Simulation summary

According to r²SCAN+U, tetragonal NiPtHfO6 [P4_2nm, No. 102] has an elastic constant (C11) of 201 GPa, an elastic constant (C12) of 146 GPa, an elastic constant (C13) of 133 GPa, an elastic constant (C33) of 331 GPa, an elastic constant (C44) of 81.6 GPa and an elastic constant (C66) of 161 GPa.

At the r²SCAN level, tetragonal Sc2ZnSn2 [P4/mbm, No. 127] shows a formation energy of -0.45 eV/atom.

According to r²SCAN, Mg2NiPd [P4/mmm] has a mean Bader charge (Mg) of 1.57 e, a mean Bader charge (Ni) of -1.32 e and a mean Bader charge (Pd) of -1.82 e.

According to r²SCAN, the 193Ir Mössbauer spectrum of tetragonal CrMn3Ir12 [P4/mmm, No. 123] has a mean isomer shift against Ir metal of 0.50 mm/s.

At the r²SCAN level, tetragonal Pd3Pt2Au [P4/mmm, No. 123] shows a site moments (Pt) of 0.29 μB.

According to r²SCAN, tetragonal Mg3Pd12Zn [P4/mmm, No. 123] has a formation energy of -0.42 eV/atom.

According to r²SCAN, monoclinic Ca2Pt2Al3 [C2/m, No. 12] has a plasma frequency of 4.23 eV, a rms Fermi velocity of 6.54 ×10⁵ m/s, a resistivity times mean free path of 20.1 ×10⁻¹⁶ Ω m², a lowest plasma frequency of 3.01 eV, a highest plasma frequency of 5.37 eV and a resistivity times mean free path along best axis of 15.1 ×10⁻¹⁶ Ω m².

At the r²SCAN level, orthorhombic Hf3RuN [Cmcm, No. 63] shows an interband ε2 (3 eV) of 15 and an interband ε2 (5 eV) of 9.0.

At the r²SCAN level, K2BaZn2O4 [C2/m] shows an electrons per atom (filled shells, O 2p) of 5.4 and a band centre from the valence band top (filled shells, O 2p) of -1.44 eV.

At the r²SCAN level, trigonal Mg6Ag2Zn [P-3m1, No. 164] shows a permittivity at 633 nm (ε1) of -31 and a permittivity at 633 nm (ε2) of 21.

At the r²SCAN level, rhombohedral Sr6Nb7O21 [R-3, No. 148] shows a nearest neighbours (Nb–O) of 1.99 Å and a nearest neighbours (Sr–O) of 2.77 Å.

At the r²SCAN+rVV10 level, trigonal CsZnPuCl6 [P312, No. 149] shows a sizes of spin moments (with spin-orbit coupling, Pu) of 4.54 μB and a net spin moment (with spin-orbit coupling) of 4.86 μB per formula unit.

At the r²SCAN level, TaPt6Cu5 [Cmmm] shows a states at the Fermi level per eV per atom of its element (Ta 5d) of 0.35, a states at the Fermi level per eV per atom of its element (Pt 5d) of 0.27 and a states at the Fermi level per eV per atom of its element (Cu 3d) of 0.14.

At the r²SCAN level, rhombohedral K4Y3ScO8 [R-3m, No. 166] shows an electron density of states mass of 1.0 m_e, an effective density of conduction states at 300 K of 2.6e+19 per cm³, a distance to the next conduction band of 0.03 eV, a hole mass of 2.2 m_e, a hole density of states mass of 4.5 m_e and an effective density of valence states at 300 K of 2.4e+20 per cm³.

At the r²SCAN level, tetragonal Pd3Au12Zn [P4/mmm, No. 123] shows a states at the Fermi level of 0.33 per eV per atom.

At the r²SCAN+rVV10 level, NaSb [P21/c] shows an elastic constant (C44) of 10.7 GPa, an elastic constant (C55) of 12.0 GPa, an elastic constant (C66) of 9.6 GPa, an elastic constant (C15) of 5.5 GPa, an elastic constant (C25) of -1.2 GPa and an elastic constant (C35) of -2.3 GPa.